First-principles data

## Ta5N6 (P63/mcm), Ir on N's site
DFT (r2SCAN) results
remark: not checked against measurements; the ideal crystal is unstable in this method
solution energy of Ir relative to bulk Ir and N<sub>2</sub>: 4.54 eV

## monoclinic Ga<sub>2</sub>O<sub>3</sub>, Sn substituting for Ga next to Zn substituting for Ga, charge +1, spin 1/2, on the Ga site with 4 O at a mean 1.84 Å and the Ga site with 6 O at a mean 2.00 Å, about Cs symmetry, nucleus: Zn with 4 O at 1.87 to 2.02 Å, part of the defect, 2.02 Å from the atom with the most spin
hybrid DFT (HSE06) results
remark: the isotropic part lacks core polarization
⁶⁷Zn HFC tensor eigenvalue of least magnitude: -14.3 MHz
⁶⁷Zn HFC tensor eigenvalue of intermediate magnitude: -22.8 MHz
⁶⁷Zn principal hyperfine coupling constant (largest in magnitude): -24.8 MHz

## amorphous In-Ga-O with In:Ga = 3:1, O atom (bonded to 3 In and 1 Ga at 2.10 to 2.25 Å), defect-free, melt-quenched sample 8
LAK on r²SCAN geometries results
remark: such values missed their lab check; a learned potential made the glass
¹⁷O NMR quadrupolar coupling parameter C_Q: 1.80 MHz

## gas-phase dissociative ionization e⁻ + SiCl3(hfac) → SiCl3⁺ + hfac + 2 e⁻, hfac: hexafluoroacetylacetonato
r²SCAN-D4//ωB97X-D3(BJ) results
remark: not checked against measurements
thermodynamic threshold energy at 0 K: 11.89 eV

## α-quartz SiO<sub>2</sub> (P3<sub>2</sub>21, no. 154), Al substituting for Si next to the Na interstitial, charge 0, atom: Na with 6 O at 2.16 to 2.65 Å, part of the defect
PBEsol ΔSCF on r²SCAN geometries results
remark: such values missed their lab check, which had only other elements
Na 1s XPS chemical shift vs. interstitial Na (q = +1): -1.19 eV

## amorphous-phase In<sub>2</sub>O<sub>3</sub>, O atom (bonded to 3 In; 3.27 Å from the defect) (the lower in shift of 2 such) at interstitial H (charge -1; as a hydroxyl; nearest metals In at 2.7 Å, In at 2.8 Å, In at 2.9 Å, In at 3.2 Å and In at 3.7 Å)
DFT (r2SCAN) results
remark: not checked against measurements; a learned potential made the glass; metals trap two of the electrons, and in HSE06 such forms are almost never as stable as charge +1; without the cell's charged background, about 0.2 eV higher per unit of positive charge; with the core hole its sign may differ
initial-state contribution to the O 1s binding energy shift from the average over O atoms in the defect-free film: -0.24 eV
O 1s binding energy shift without final-state effects, relative to the same atom in the absence of the defect: 0.01 eV

## Ta diffusion along the Σ3 (112)[1-10] symmetric tilt grain boundary in bcc Mo
RPBE results
remark: the same calculation in r2SCAN missed its lab check
Q along [1-10] (formation + migration): 3.74 eV
Q along [11-1] (formation + migration): 3.62 eV
minimum activation energy over directions, referenced to bulk diffusion: -0.40 eV
activation energy of the triple product sδD_gb minus that of bulk diffusion (easiest direction): -0.36 eV

## SiH<sub>2</sub>I<sub>2</sub> adsorbed on bare hexagonal La<sub>2</sub>O<sub>3</sub>(0001), 0.83 intact molecules per nm²
r²SCAN+rVV10 results
remark: at best metastable, as a reacted form is lower in r2SCAN+rVV10
net QTAIM charge of the adsorbate: 0.05 e
shift in the local vacuum level above the surface upon adsorption: 1.73 eV

## wurtzite GaN (P6<sub>3</sub>mc, no. 186), Mg substituting for Ga next to the Li interstitial, charge 0, atom: Li with 3 N at 1.94 to 2.00 Å, 1 Mg at 2.30 Å and 5 Ga at 2.32 to 2.46 Å, part of the defect
PBEsol ΔSCF on r²SCAN geometries results
remark: such values missed their lab check, which had only other elements
Li 1s core-level binding energy shift relative to substitutional Li on the Ga site in charge state -2: 3.30 eV

## polar o-phase (Pca21) ZrO<sub>2</sub> (001) film with 6 layers of metal ions and vacuum on both sides, polar axis ∥ c, per 1×2 cell (53 Å²): 2 adsorbed OH⁻ (+P face), 2 adsorbed H⁺ (−P face), 1 Hf_Zr (outermost cation layer, +P face)
r²SCAN+rVV10 results
remark: not checked against measurements
solution energy (taking up monoclinic HfO2 and giving off monoclinic ZrO2): 0.033 eV per Hf

## W on Ni's site in amorphous Ni55W45, mean over sites
DFT (r2SCAN) results
remark: not checked against measurements; a learned potential made the glass
E<sub>sub</sub> with μ_W and μ_Ni set to the bulk elements: 0.69 eV

## monoclinic HfO<sub>2</sub> (P2<sub>1</sub>/c, no. 14), Ti substituting for Hf next to the N interstitial, total magnetic moment 0 μB for q = -1 and 1 μB for q = -2, metastable configuration at q = -1
hybrid DFT (HSE06) results
remark: one charge is never the lowest (negative U); such energies were too low in their lab check
photon energy of vertical emission on electron capture at charge -1, if radiative: 0.74 eV
Franck-Condon photoionization energy for electron release from charge -2: 2.63 eV

## zincblende GaP (F-43m, no. 216), H interstitial, total magnetic moment 0 μB for q = +1 and 1 μB for q = 0, metastable configuration at q = 0
DD-r²SCAN results
remark: one charge is never the lowest (negative U); such barriers missed their lab check, and real ones can be far lower
ΔE<sub>b</sub> for hole capture, q = 0 (classical, from potential energy curves along the configuration coordinate): 1.30 eV
Marcus barrier for hole capture in charge state 0: 1.74 eV

## Mo<sub>54</sub>Si<sub>36</sub>N<sub>10</sub> in amorphous form, quenched from the melt, no thermal motion
LDA + Kubo-Greenwood on PBEsol geometries results
remark: the same calculation in r2SCAN missed its lab check on glasses; quenched so fast that a real film may be bonded otherwise; a learned potential made the glass
residual dc resistivity: 175 micro-ohm cm

## aqueous conversion of [Ga(C5H8NO2)(H2O)4]²⁺ (octahedral, singlet, ligand bound by 1 amine N and 1 carboxyl O) to [Ga(C5H9NO2)(OH)(H2O)4]²⁺ (octahedral, singlet, ligand bound by 1 carboxyl O, protonated at amine N), balanced by liquid water; ligand, in any protonation state: L-prolinate
r²SCAN-D4/SMD//B3LYP-D4 with no outer waters results
remark: not checked against measurements
standard Gibbs energy change at 25 °C: -4.2 kJ/mol

## a-InGaZnO (In:Ga:Zn = 1:2:1), O atom (bonded to 1 In and 2 Ga; 2.57 Å from the defect) at an O vacancy holding one H (charge +1; as H on metal; the missing O was bonded to 1 In and 2 Ga; nearest metals Ga at 1.7 Å, In at 2.7 Å, Ga at 2.9 Å, Ga at 3.0 Å and Zn at 3.1 Å)
DFT (r2SCAN) results
remark: such values missed their lab check; a learned potential made the glass
¹⁷O NMR quadrupolar coupling parameter C_Q: 5.62 MHz
asymmetry parameter η of the electric field gradient tensor: 0.59

## amorphous In-Ga-O with In:Ga = 1:2, 21 non-hydroxyl O atoms (those within 4 Å of the defect) at an O vacancy holding two H (charge +2; as one H on metal and a hydroxyl; the missing O was bonded to 3 Ga; nearest metals Ga at 2.0 Å, Ga at 2.1 Å, Ga at 2.3 Å, Ga at 2.8 Å and Ga at 3.1 Å)
DFT (r2SCAN) results
remark: not checked against measurements; a learned potential made the glass; without the cell's charged background, about 0.2 eV higher per unit of positive charge
average initial-state O 1s core-level binding energy shift relative to the same atoms in the defect-free structure: 0.16 eV

## the aqueous cleavage of the Ge-F bond of Ge(OH)3-F by HF, 3 further explicit waters, etchant at 1 mol/L, an alternative to the lowest path found, associative path
ωB97M-V/SMD//B3LYP-D4 results
remark: this method missed its lab check
activation free energy at 25 °C (largest rise from the reactants or any earlier minimum): 38.2 kJ/mol

## wurtzite AlN (P63mc), Mg on Al's site next to a vacancy of Al, charge -1, spin 3/2, about Cs symmetry, nucleus: Al with 4 N at 1.83 to 1.90 Å, 1.83 Å from the atom with the most spin, mean of 2 alike
r²SCAN on HSE06 geometries results
remark: the isotropic part lacks core polarization
a<sub>iso</sub>(²⁷Al): -9.63 MHz
²⁷Al anisotropic hyperfine constant b (A∥ = a + 2b): 0.45 MHz

## pristine Cu(100), C atom (in CH3; bonded to 3 H, and to 2 Cu of the surface) of the adsorbed product of the step AlMe3 → AlMe2* + Me*, adsorption density 0.99 nm⁻²
r²SCAN on r²SCAN+rVV10 geometries results
remark: the product may have lower forms
atoms-in-molecules (AIM) charge on C in the ground state: -0.40 e
final-state Bader charge of C, including the core-hole charge: -1.19 e
adsorbate's uptake of Bader electrons in response to core ionisation (overstates the charge transfer): 0.64

## H_fcc/Ru(0001) at θ_H = 1, Si atom (bonded to 2 F and H, and to 3 Ru of the surface) of intact adsorbed SiF2, adsorption density 0.99 nm⁻²
r²SCAN+rVV10 results
remark: a bond of the surface opens
Si–F bond length: 1.59 Å
Si–H bond length: 1.71 Å
shortest Si–Ru bond length to the surface: 2.31 Å
distance from Si to the farthest surface Ru atom bonded to it: 2.92 Å
z coordinate relative to the highest non-hydrogen atom of the slab without adsorbate: 2.1 Å

## RhCl3(a) → RhCl2(a) + Cl(a) on the Rh(111) surface with a preadsorbed boron density of 23.8 atoms/nm², 1.01 nm² surface supercell
optB88-vdW//rev-vdW-DF2 results
remark: the same calculation in rev-vdW-DF2 missed its lab check on clean surfaces' barriers; the surface itself rearranges; the layer rearranges into a lower form than its reference; an adsorbed state may be short-lived; it may split as it lands; the layer has a lower arrangement that the search missed; the saddle has no imaginary mode on a rigid slab; counts from the reactant's rearranged layer; the saddle is mainly another motion than the bond's breaking
energy barrier for the surface reaction from the adsorbed initial state: 0.01 eV

## bare Si(100), with buckled dimers (p(2×2)), Cl atom (in ClMoO2; bonded to Mo) of reacted MoO2Cl2 (split into ClMoO2 (on Si) and Cl (on Si)), coverage 0.85 per nm²
r²SCAN ΔSCF on r²SCAN+rVV10 geometries results
remark: its lab check passed, but had no case like this; other products may be lower
Cl 2p3/2 binding energy (referenced to the vacuum level of the adsorbate-free surface, calibrated to one measured line): 203.88 eV

## amorphous Ga-Zn-O with Ga:Zn = 1:2, O atom (neighbours Ga at 1.96 Å (which has 4 O), Zn at 2.02 Å (4 O), Ga at 2.07 Å (4 O), Zn at 2.10 Å (4 O); 2.48 Å from the defect) at an O vacancy (charge +2; the missing O was bonded to 1 Ga and 3 Zn; nearest metals Ga at 2.1 Å, Zn at 2.3 Å, Zn at 2.4 Å, Zn at 2.5 Å and Zn at 3.2 Å), 1 eV smearing, energy calibration from the experimental ZnO peak position
r²SCAN with half a core hole results
remark: not checked against measurements; a learned potential made the glass
O K-edge σ<sub>abs</sub> at peak 1 of 3: 1.13 Mb
X-ray absorption cross-section σ at the 2nd of 3 O K-edge peaks: 1.32 Mb
O K-edge XAS peak height (absolute cross section, 3rd of 3 peaks): 0.56 Mb

## oxygen vacancy in amorphous In–Sn–O (In:Sn = 1:1)
DFT (r2SCAN) results
remark: a learned potential made the glass; probably too shallow; leaves out levels buried in the valence band; some of its traps are shallow in r2SCAN, and may ionise in a larger cell
σ of the occupied KS defect level over sites, charge 0: 0.24 eV

## aluminum substituting for zirconium near the interface of amorphous ZrO<sub>2</sub> on amorphous Al<sub>2</sub>O<sub>3</sub>, 0.7 Å into the amorphous ZrO2 from interface 1, at a site bonded to 7 O, Fermi level at the VBM of amorphous ZrO2, against fcc Al and hcp Zr
DFT (r2SCAN) results
remark: one site in one model; not converged with the cell's size; not checked against measurements
E<sub>form</sub>(q = 0): 3.53 eV

## In<sub>3</sub>AlAs<sub>4</sub> (P-43m, no. 215), Nb substituting for Al, ordered alloy
hybrid DFT (HSE06) results
remark: spin-orbit coupling matters here, and is left out; less sure for a partly filled d or f shell
(1+/0) donor level above the valence band: 0.50 eV
(1+/0) donor level below the conduction band: 0.53 eV

## a-InGaZnO (In:Ga:Zn = 1:1:2), O atom (of a hydroxyl; neighbours In at 2.18 Å (which has 6 O), In at 2.19 Å (6 O); H at 0.970 Å; 0.97 Å from the defect) at interstitial H (charge +1; as a hydroxyl; nearest metals In at 2.7 Å, In at 2.8 Å, Zn at 2.9 Å, Zn at 2.9 Å and Ga at 3.1 Å)
r²SCAN with half a core hole results
remark: such values missed their lab check; a learned potential made the glass
defect-induced shift of the same atom's O K-edge onset: 2.23 eV
centre-of-gravity shift of the O K-edge absorption spectrum with respect to the same atom in the defect-free cell: 1.37 eV

## periclase (MgO), N substituting for O next to N substituting for O, charge +1, spin 1/2, about D2h symmetry
hybrid DFT (HSE06) results
remark: this charge is never the stable one
total spin population on the Mg atoms: 0.10 electrons
total spin population on the N atoms: 0.85 electrons
total spin population on the O atoms: 0.05 electrons

## amorphous In-Zn-O with In:Zn = 1:5, In atom (bonded to 6 O; 3.85 Å from the defect) at interstitial H (charge -1; as a hydroxyl; nearest metals Zn at 2.4 Å, Zn at 2.4 Å, Zn at 2.6 Å, Zn at 2.8 Å and In at 2.9 Å)
DFT (r2SCAN) results
remark: such values missed their lab check, which had only other elements; a learned potential made the glass; it may ionize in a larger cell; metals trap two of the electrons, and in HSE06 such forms are almost never as stable as charge +1
indium-115 quadrupolar coupling C_Q: 135 MHz
asymmetry parameter η of the electric field gradient tensor: 0.51

## polar orthorhombic ZrO<sub>2</sub>, Nb substituting for Zr, chemical potentials referenced to the elemental phases
hybrid DFT (HSE06) results
remark: a hybrid suits this metal reservoir poorly; not checked against measurements
charge-state -4 formation energy (E<sub>F</sub> at the VB maximum): 23.29 eV

## NO* dissociation to N* and O* on the Ir(100) surface
r²SCAN+rVV10//rev-vdW-DF2 results
remark: not checked against measurements
ΔE of reaction with adsorbates at infinite separation: -0.79 eV